compound; symmetry; case; method; result
Mg1 O2 Sr1; P4/nmm; on the lattice of BaMgO2; B3PW91; theoretical direct gap Eg,dir 4.601 eV
Ca2 Mg1 S3; Cc; -; r2SCAN-L; theoretical E_gap 3.8 eV
Ir5 Rh1; P4/mmm; -; GGA-PBEsol; c-axis resistivity scaling figure of merit (ρ0λ) 4.469 10⁻¹⁶ Ω m²
Au1 Cu1 O4 Rb2; Amm2; -; WC; atomic volume 21 Å³ per atom